With LDA on r2SCAN+rVV10 geometries, we obtain for a free-standing (01-11) film of 8 cation layers cut from hexagonal (P-3m1) La2O3 (clean slab, indexed to a 3.9 × 3.9 × 6.1 Å bulk cell) (remark: not checked against measurements) a surface energy σ (mean of both faces) of 0.86 J m-2, an energy relative to the bulk hexagonal (P-3m1) phase of 182.9 meV per cation and an absolute value of the vacuum-level discontinuity across the film of 0.00 eV.
With PBEsol on r2SCAN+rVV10 geometries, we obtain for a free-standing (001) film of 6 cation layers cut from polar orthorhombic (Pca21) Hf0.5Zr0.5O2 (polar axis c, Hf and Zr in alternate planes, in-plane lattice relaxed, with areas as cut, with 1 × (OH⁻ added on the positive face and H⁺ added on the negative face) per 26 Å² cell) (remark: not checked against measurements) a surface energy σ (mean of both faces, relative to the crystal and free H2O at 0 K) of 1.15 J m-2, a formation energy relative to monoclinic P21/c bulk and gas-phase H2O at 0 K of 373.2 meV per cation and a parent-crystal ΔE vs. bulk monoclinic (P21/c) of 55.8 meV per cation.
With r2SCAN+rVV10//rev-vdW-DF2, we obtain for the (111) surface of ScSi (Cmcm) (outer planes as cut: Sc/Sc/Si/Si at depths of 0.0/0.6/0.7/2.5 Å, axes: 4.0 × 9.9 × 3.7 Å) (remark: not checked against measurements) a surface energy σ (at mid-range chemical potentials) of 2.32 J m-2.
With r2SCAN on r2SCAN+rVV10 geometries, we obtain for an unsupported 6-cation-layer ZrO2 (010) slab cleaved from the monoclinic P21/c phase (27 Å² surface cell, 2 O swapped for NH on each of the top and bottom faces) (remark: not checked against measurements) a surface energy σ (mean of both faces, relative to the crystal and free NH3 and H2O at 0 K) of 2.73 J m-2, an excess energy over the bulk monoclinic (P21/c) polymorph and free NH3 and H2O molecules at 0 K of 759.8 meV per cation and an energy of reaction of the bare film with NH3 to release H2O, per O replaced by NH (exothermic if negative) of 1.119 eV.
With LDA on r2SCAN+rVV10 geometries, we obtain for an unsupported 5-cation-layer HfO2 (111) slab cleaved from the monoclinic P21/c phase (clean film held at -3% biaxial lattice strain) (remark: not checked against measurements) a surface energy σ (mean of both faces, relative to the equally strained crystal) of 1.58 J m-2, an energy with respect to strain-free monoclinic bulk (P21/c) of 491.0 meV per cation, an E_rel of the parent bulk at equal strain (ref. unstrained bulk m-phase, P21/c) of 40.9 meV per cation and an absolute value of the vacuum-level discontinuity across the film of 0.00 eV.
Calculations on the (1 1 0) surface of tetragonal VAl3 (I4/mmm, #139) (outer planes as cut: AlV/Al2/AlV/Al2 at depths of 0.0/1.3/2.7/4.0 Å, axes: 3.8 × 3.8 × 8.3 Å) with optB88-vdW//rev-vdW-DF2 (remark: not checked against measurements) yield a surface energy σ (at mid-range chemical potentials) of 2.39 J m-2.
With r2SCAN+rVV10, we obtain for an unsupported (101) slab of rutile SnO2 (space group P42/mnm) containing 6 cation layers (clean surface) (remark: not checked against measurements) a surface energy σ (mean of both faces) of 1.93 J m-2, an energy difference ΔE relative to the bulk tetragonal rutile (P42/mnm) phase of 546.3 meV per cation and an absolute value of the vacuum-level discontinuity across the film of 0.00 eV.
Calculations on an unsupported (100) nanosheet of 6 cation layers taken from the θ polymorph of Al2O3 (C2/m) (indexed using lattice parameters 11.8, 2.9 and 5.6 Å, 2×1 simulation cell, 2 NH3 per 33 Å² added to each of the two surfaces) with r2SCAN on r2SCAN+rVV10 geometries (remark: not checked against measurements) yield a surface energy σ (mean of both faces, relative to the crystal and free NH3 at 0 K) of 0.19 J m-2, an energy above the bulk α polymorph (corundum, R-3c) plus free NH3 at 0 K of 86.4 meV per cation, an energy of the crystal that it was cut from relative to the bulk α (corundum, R-3c) phase of 54.6 meV per cation and a binding energy per adsorbed NH3 relative to the pristine film (negative for favorable binding) of -0.620 eV.
With LDA on r2SCAN+rVV10 geometries, we obtain for a free-standing (001)-oriented anatase TiO2 film (I41/amd, 5 cation layers thick) (clean surface) (remark: not checked against measurements) a surface energy σ (mean of both faces) of 1.33 J m-2 and an absolute value of the vacuum-level discontinuity across the film of 0.00 eV.
Calculations on the (11-21) surface of hexagonal TaSi2 (P6422, #181) (outer planes as cut: TaSi2/Si/TaSi/Si at depths of 0.0/0.3/0.4/1.8 Å) with optB88-vdW//rev-vdW-DF2 (remark: not checked against measurements) yield a surface energy σ of 2.57 J m-2.
With DFT-PBEsol, we obtain for the (5 3 3) surface of cubic Mo (Im-3m, #229) (unreconstructed (211) vicinal) (remark: not checked against measurements) a surface energy σ of 3.35 J m-2. In the lab, Mo (Im-3m) shows a mean surface energy of 1.96 J/m² (solid at melting point).
With LDA on rescaled PBEsol geometries, we obtain for the (3 3 2) surface of Al3Sc (L12 structure, unreconstructed, vicinal to (111), lowest-energy edge termination in PBEsol at midway chemical potentials, whose least coordinated atom is Al with 7 neighbours, with 0.33 fewer Sc atoms per period than the crystal and its terraces would have) (remark: not checked against measurements) a surface energy σ (chemical potentials midway between the pure elements' limits) of 1.59 J m-2.
Calculations on a wurtzite ZnO (10-10) slab model (space group P63mc, 6 cation layers, no substrate) (2 adsorbed H2O per face in a 2×1 cell (34 Å²)) with LDA on r2SCAN+rVV10 geometries (remark: the same calculation in r2SCAN+rVV10 missed its lab check) yield a surface energy σ (mean of both faces, relative to the crystal and free H2O at 0 K) of -0.48 J m-2 and a binding energy per adsorbed H2O relative to the pristine film (negative for favorable binding) of -1.697 eV.
With r2SCAN+rVV10//rev-vdW-DF2, we obtain for the (1 1 0) surface of orthorhombic Ni2Si (Pnma, #62) (outer planes as cut: Si/Ni/Ni/Ni at depths of 0.0/0.1/0.5/0.8 Å, axes: 5.0 × 3.7 × 7.0 Å) (remark: not checked against measurements) a surface energy σ of 2.51 J m-2.
Calculations on the (7 7 -2) surface of Ta (Im-3m) (unreconstructed, vicinal to (110)) with LDA on rescaled PBEsol geometries (remark: not checked against measurements) yield a surface energy σ of 2.87 J m-2.
Calculations on the (1 0 2) surface of orthorhombic Rh2Si (Pnma, #62) (outer planes as cut: Si/Si2/Si/Rh at depths of 0.0/0.2/0.4/0.6 Å, axes: 5.5 × 3.9 × 7.4 Å) with optB88-vdW//rev-vdW-DF2 (remark: not checked against measurements) yield a surface energy σ (at mid-range chemical potentials) of 2.04 J m-2.
With RPBE//rev-vdW-DF2, we obtain for the (0 0 1) surface of orthorhombic PtSi (Pnma, #62) (outer planes as cut: Pt/Pt/Si/Si at depths of 0.0/0.7/1.3/2.3 Å, axes: 5.7 × 3.6 × 6.0 Å) (remark: not checked against measurements) a surface energy σ (at mid-range chemical potentials) of 1.43 J m-2.
With LDA on rescaled PBEsol geometries, we obtain for the (354) surface of Ir (Fm-3m) (unreconstructed, vicinal to (111)) (remark: not checked against measurements) a surface energy σ of 3.20 J m-2.
With r2SCAN+rVV10 on rescaled PBEsol geometries, we obtain for the (11 9 -1) surface plane of cubic Cu (Fm-3m, #225) (unreconstructed (110) vicinal) (remark: not checked against measurements) a surface energy σ of 2.14 J m-2.
Calculations on c-CeO2(111) (fluorite, Fm-3m, free-standing slab, 3 cation layers) (clean surface) with r2SCAN on r2SCAN+rVV10 geometries (remark: not checked against measurements) yield a surface energy σ (mean of both faces) of 0.84 J m-2, an energy relative to the bulk cubic (fluorite, Fm-3m) phase of 448.1 meV per cation and an absolute value of the vacuum-level discontinuity across the film of 0.01 eV.
With RPBE on rescaled PBEsol geometries, we obtain for the (2 0 1) surface of cubic NiAl (Pm-3m, #221) (unreconstructed, vicinal to Al-terminated (100), second most stable step-edge termination (PBEsol, mid-range chemical potentials), lowest-coordinated atom 6-fold Al, excess of 0.5 Al atoms per period relative to bulk plus terraces) (remark: not checked against measurements) a surface energy σ (chemical potentials midway between the pure elements' limits) of 2.22 J m-2.
Calculations on the (1 0 1) surface of tetragonal Mo5Si3 (I4/mcm, #140) (outer planes as cut: Mo/Si/Mo/MoSi at depths of 0.0/0.4/0.6/0.8 Å, axes: 9.7 × 9.7 × 4.9 Å) with r2SCAN+rVV10//rev-vdW-DF2 (remark: not checked against measurements) yield a surface energy σ of 2.75 J m-2.
Calculations on the (1 1 1) surface of orthorhombic TiSi (Pnma, #62) (outer planes as cut: Ti/Si/Ti/Ti at depths of 0.0/0.1/0.4/0.7 Å, axes: 6.5 × 3.6 × 5.0 Å) with r2SCAN+rVV10//rev-vdW-DF2 (remark: not checked against measurements) yield a surface energy σ (at mid-range chemical potentials) of 2.55 J m-2.